Calculated properties

[PET-OMAD-S (machine-learned potential)] tetragonal La₄Cu₃Bi₈ (P-4m2), neutral point defect V_Cu (site 1 of 3), 30 atoms per supercell, pure elements as reference: formation energy = -0.03 eV
[HSE06+D3(BJ)] orthorhombic TaNbMo₂S₈ (Pmm2), neutral point defect V_Mo (site 1 of 2), 24 atoms per supercell, pure elements as reference (remark: doubtful: it includes the strain energy of another functional's geometry): formation energy = 7.66 eV
[PET-MAD-S 1.6 (machine-learned potential)] rhombohedral In₄AlPSb₄ (R3m), neutral point defect V_Sb (site 3 of 4), 30 atoms per supercell, pure elements as reference: formation energy = 2.28 eV
[rev-vdW-DF2] NbWS3Te (Pm), neutral W vacancy, 36-atom cell, from the pure elements (remark: doubtful: it includes the strain energy of another functional's geometry): formation energy = 3.75 eV
[r2SCAN+SOC] tetragonal Ba₂AuGa₃Ge₄ (P-4m2), neutral point defect Au_Ga (5-fold site), 40 atoms per supercell, pure elements as reference (remark: doubtful: it includes the strain energy of another functional's geometry): formation energy = -0.57 eV
[r²SCAN] tetragonal Ir₃Pt (P4/mmm), neutral point defect V_Pt, 48-atom host supercell, Ir-rich regime: formation energy = 1.40 eV
[HSE06] tetragonal Ta₄Pt (I4/m), neutral point defect Ta_Pt, 25-atom host supercell, Ta-rich regime (remark: doubtful: it includes the strain energy of another functional's geometry): formation energy = -0.26 eV
[MACE-MPA-0 (machine-learned potential)] cubic MgLa₃O (Pm-3m), neutral point defect V_Mg, 40 atoms per supercell, pure elements as reference: formation energy = 1.55 eV
[TPSS] BiSbSe3 (Pmn21), neutral Se vacancy (site 3 of 6), 40-atom cell, from the pure elements (remark: doubtful: it includes the strain energy of another functional's geometry): formation energy = 1.52 eV
[PBEsol] monoclinic Fe₃PtNi₈ (P2/m), neutral point defect Fe_Ni (site 5 of 5), 24 atoms per supercell, pure elements as reference: formation energy = 0.17 eV
[LDA] tetragonal AuCu₂Zn (P4/mmm), neutral point defect Au_Cu, 32 atoms per supercell, pure elements as reference (remark: doubtful: it includes the strain energy of another functional's geometry): formation energy = -0.24 eV
[r²SCAN] CaY8 (I4/mmm), neutral N interstitial, 27-atom cell, Y-rich: formation energy = -3.52 eV
[PET-OMAD-S (machine-learned potential)] hexagonal Zr₆RuSn₂ (P-62m), neutral point defect Zr_Sn, 27 atoms per supercell, pure elements as reference: formation energy = 1.85 eV
[HSE06] rhombohedral Sc₃Zr₅N₈ (R-3m), neutral point defect V_Zr (site 2 of 3), 32 atoms per supercell, pure elements as reference (remark: doubtful: it includes the strain energy of another functional's geometry): formation energy = 3.83 eV
[PBEsol] orthorhombic K₇TaAs₄ (Pmn2₁), neutral point defect V_As (6-fold site), 24 atoms per supercell, pure elements as reference: formation energy = 3.14 eV
[PBEsol] Mg2GaAl3O8 (R3m), neutral O vacancy (next to 3 Al and 1 Mg), 56-atom cell, from the pure elements: formation energy = 6.65 eV
[r²SCAN] Y2TaPd9 (P4/mmm), neutral B interstitial, 24-atom cell, from the pure elements: formation energy = 0.38 eV
[r²SCAN] tetragonal Hf₄FeZn₃ (P4/mmm), neutral point defect V_Hf (14-fold site), 32 atoms per supercell, pure elements as reference (remark: doubtful: it includes the strain energy of another functional's geometry): formation energy = 2.63 eV
[SevenNet-0 (machine-learned potential)] trigonal TiNbCSn (P-3m1), neutral point defect V_Nb, 32 atoms per supercell, pure elements as reference: formation energy = 2.68 eV
[SevenNet-0 (machine-learned potential)] Ni4CuIn (F-43m), neutral In vacancy, 24-atom cell, from the pure elements (remark: not the ground state): formation energy = 2.58 eV
[PBEsol] trigonal SrPbTeO₆ (P312), neutral point defect Srᵢ, 27 atoms per supercell, pure elements as reference: formation energy = -3.34 eV
[r2SCAN+SOC] tetragonal Ta₃Sn (P4/mmm), neutral point defect Sn_Ta (site 1 of 2), 32-atom host supercell, Sn-rich regime: formation energy = 1.07 eV
[MACE-MPA-0 (machine-learned potential)] Mg3CdZn3O7 (Cm), neutral Cd-on-Mg antisite (site 1 of 3), 28-atom cell, from the pure elements: formation energy = 3.45 eV
[LDA] rhombohedral Ti₇Al₆ (R-3m), neutral point defect V_Al, 52-atom host supercell, Ti-rich regime (remark: doubtful: it includes the strain energy of another functional's geometry): formation energy = 1.45 eV
[r²SCAN] rhombohedral La₂PTe (R3m), neutral point defect Te_P, 28 atoms per supercell, pure elements as reference: formation energy = 0.30 eV
[r²SCAN] hexagonal MgCu₅ (P6/mmm), neutral point defect V_Cu (12-fold site), 36-atom host supercell, Cu-rich regime: formation energy = 1.03 eV
[HSE06] Ba3SnN (P63/mmc), neutral N vacancy, 30-atom cell, from the pure elements (remark: doubtful: it includes the strain energy of another functional's geometry): formation energy = -0.45 eV
[HSE06] monoclinic K₂Se₅ (C2/m), neutral point defect V_Se (4-fold site), 28-atom host supercell, K-rich regime (remark: doubtful: it includes the strain energy of another functional's geometry): formation energy = 0.44 eV
[SG4] Rh5PtAl6 (Cmmm), neutral Al vacancy (next to 6 Al, 1 Pt and 7 Rh), 36-atom cell, from the pure elements (remark: doubtful: it includes the strain energy of another functional's geometry): formation energy = 2.57 eV
[HSE06] Cd3Hg2Se2Te3 (Cm), neutral Se vacancy (next to 1 Cd and 3 Hg), 30-atom cell, from the pure elements (remark: doubtful: it includes the strain energy of another functional's geometry): formation energy = 1.70 eV
[r²SCAN] tetragonal W₃Mo₄ (I4/mmm), neutral point defect V_W (next to 4 Mo and 4 W), 35-atom host supercell, W-rich regime: formation energy = 3.39 eV
[HSE06] trigonal Nb₃Fe₇CoAl (P3m1), neutral point defect V_Nb (next to 12 Fe and 4 Nb), 36 atoms per supercell, pure elements as reference (remark: not the ground state; doubtful: it includes the strain energy of another functional's geometry): formation energy = 3.12 eV